DFT results

With r2SCAN meta-GGA, we obtain for Ga on Hf's site in Hf (P63/mmc) a Ga site moment, m(Ga) of 0 μB, a defect relaxation volume of -8.2 Å³ and a minimum Ga-Hf distance of 3.07 Å.